compound & system & method & remark & result \\
\hline
Br loss from SiH$_2$Br$_2$* to give SiH$_2$Br* and Br* on the Si-terminated (10-11) facet of hexagonal-phase MoSi$_2$ & - & harmonic transition-state theory on r²SCAN+rVV10//rev-vdW-DF2 & the same calculation in rev-vdW-DF2 missed its lab check on barriers; the surface itself rearranges; the saddle is mainly another motion than the bond's breaking; further bonds break past the saddle & log10 k$_b$ (s⁻¹ per site, unit coverages) at 300 °C 0.6 \\
the reaction MoOI2* → MoI2* + O* on Mo(110) & - & harmonic transition-state theory on RPBE//rev-vdW-DF2 & a bond is so stretched that an adsorbate may be little more than its pieces; the saddle has no imaginary mode on a rigid slab & log10 k$_b$ (s⁻¹ per site, unit coverages) at 300 °C 6.1 \\
dissociation of adsorbed NbCl$_2$ into NbCl* and Cl* on Si-terminated NbSi$_2$(10-12) & - & harmonic transition-state theory on optB88-vdW//rev-vdW-DF2 & the same calculation in rev-vdW-DF2 missed its lab check on barriers; the saddle has no imaginary mode on a rigid slab & log10 k$_b$ (s⁻¹ per site, unit coverages) at 300 °C 9.1 \\
acac* + NH$_3$* → Hacac* + NH$_2$* on Ru(0001) & Hacac: acetylacetone (enol), acac: acetylacetonate & harmonic transition-state theory on RPBE//rev-vdW-DF2 & - & log10 k$_b$ (s⁻¹ per site, unit coverages) at 300 °C 7.3 \\
cleavage of cyclo[CH(SiI$_3$)CHCHCHCH]* into C5H5* and SiI$_3$* on the Si-terminated (021) facet of C49-phase TiSi$_2$ (cell edges a < c < b) & - & harmonic transition-state theory on optB88-vdW//rev-vdW-DF2 & the same calculation in rev-vdW-DF2 missed its lab check on barriers; the surface itself rearranges; an adsorbate has partly split & log10 k$_b$ (s⁻¹ per site, unit coverages) at 300 °C -0.5 \\
surface reaction AlH(CH$_3$)$_2$(a) → AlH(CH$_3$)(a) + CH$_3$(a) on Al-terminated θ-CuAl$_2$(001) in the presence of preadsorbed Cu (21.9 atoms nm⁻²) & periodic surface cell of 1.46 square nanometres & harmonic transition-state theory on rev-vdW-DF2 & this method missed its lab check on clean surfaces' barriers; the surface itself rearranges; a bond is so stretched that an adsorbate may be little more than its pieces; the layer rearranges into a lower form than its reference; an adsorbed state may be short-lived; the layer has a lower arrangement that the search missed; counts from the reactant's rearranged layer; the top may be too high, as its layer is in a higher form than the reactant's; the layer is metastable & log10 k$_b$ (s⁻¹ per site, unit coverages) at 300 °C 12.1 \\
N$_2$(a) → 2 N(a) over Rh(111) predosed with N to 6.0 atoms/nm² & periodic surface cell of 1.01 square nanometres & harmonic transition-state theory on r²SCAN+rVV10//rev-vdW-DF2 & the same calculation in rev-vdW-DF2 missed its lab check on clean surfaces' barriers; the layer rearranges into a lower form than its reference; the layer has a lower arrangement that the search missed; the slab's lower magnetic state isn't used & log10 k$_b$ (s⁻¹ per site, unit coverages) at 300 °C -4.3 \\
WOCl$_2$* → WCl$_2$* + O* on the Si-terminated tetragonal WSi$_2$(112) surface & - & harmonic transition-state theory on optB88-vdW//rev-vdW-DF2 & the same calculation in rev-vdW-DF2 missed its lab check on barriers; the surface itself rearranges & log10 k$_b$ (s⁻¹ per site, unit coverages) at 300 °C 2.1 \\
the reaction Mo(CO)3* → Mo(CO)2* + CO* on Mo/N-terminated β-Mo2N(001) & - & harmonic transition-state theory on RPBE//rev-vdW-DF2 & the surface itself rearranges; the saddle has no imaginary mode on a rigid slab & log10 k$_b$ (s⁻¹ per site, unit coverages) at 300 °C 2.3 \\
the reaction CH2CCHC* → CH2C* + CHC* on Si-terminated PtSi(011) (axes b < a < c) & - & harmonic transition-state theory on RPBE//rev-vdW-DF2 & the surface itself rearranges & log10 k$_b$ (s⁻¹ per site, unit coverages) at 300 °C 4.2 \\
the reaction AlH(N(CH3)3)* → AlH* + N(CH3)3* on Ir(111) & - & harmonic transition-state theory on RPBE//rev-vdW-DF2 & the barrier may be far too high, as the path may not begin at the reactant's lowest pose & log10 k$_b$ (s⁻¹ per site, unit coverages) at 300 °C 11.7 \\
reaction iPr-dad* → 2 CH3CH(CH3)NCH* on Ni/Si-terminated NiSi(111) & iPr-dad: 1,4-diisopropyl-1,4-diazabutadiene & harmonic transition-state theory on r²SCAN+rVV10//rev-vdW-DF2 & the same calculation in rev-vdW-DF2 missed its lab check on barriers; the barrier may be too low, as DFT didn't follow the whole path & log10 k$_b$ (s⁻¹ per site, unit coverages) at 300 °C 4.8; log10 of the reactive uptake coefficient per gas-surface collision at T = 300 °C 0.0 \\